First-principles data

* reaction MoCpCl* → Mo(Cp)* + Cl* on Mo(110): rev-vdW-DF2 (remark: this method missed its lab check) activation barrier from the adsorbed reactant 0.40 eV